Calculated properties

wurtzite AlN, N_Al, Cs-symmetric defect, net charge +1 by HSE06 at r²SCAN's lattice => mean distance from N to 3 N neighbours (for the defect's N) 1.448 Å